DFT results

rigid-ion Morse (force field) run on ZnMgO2(010) surface (No. 12), 6.0 Å film finished: surface energy = 1.96 J/m²
DFT (PBEsol) run on CdAg2Mg(110) surface (No. 225), 7.0 Å film finished: surface energy = 0.95 J/m²
DFT (PBE) run on K5Cl4Br(11-20) surface (No. 166), 4.6 Å film finished: surface energy = 0.21 J/m²
r2SCAN+D4 run on BeTe (F-43m), (110) surface, 5.9 Å film finished: surface energy = 0.57 J/m²
rev-vdW-DF2 run on Pd2LaSb2(100) surface (No. 129), 9.3 Å film (remark: doubtful: it includes the strain energy of another functional's geometry) finished: surface energy = 0.86 J/m²
DFT (PBEsol) run on CrTiSe2(11-20) surface (No. 164), 7.1 Å film finished: surface energy = 0.74 J/m²
PET-OMat-S (machine-learned potential) run on ZrHfN(100) surface (No. 31), 4.9 Å film finished: surface energy = 2.09 J/m²
DFT (r2SCAN) run on L12 Al3Sc(111) surface (No. 221), 14.1 Å film (remark: doubtful: it includes the strain energy of another functional's geometry) finished: surface energy = 1.33 J/m²
DFT (PBEsol) run on TiSi (Cmmm), (010) surface, 10.3 Å film finished: surface energy = 1.40 J/m²
SevenNet-0 (machine-learned potential) run on alpha-quartz SiO2 (P3221), (0001) surface, 5.5 Å film finished: surface energy = 2.22 J/m² [measured: SiO2 (quartz, P3121): mean surface energy 0.78 J/m² (powder)]
DFT (r2SCAN) run on TaCrO4(110) surface (No. 109), 9.3 Å film finished: surface energy = 1.44 J/m²
SevenNet-l3i5+D3(BJ) (machine-learned potential) run on corundum-type In2S3(10-11) surface, 8.2 Å film finished: surface energy = 0.23 J/m²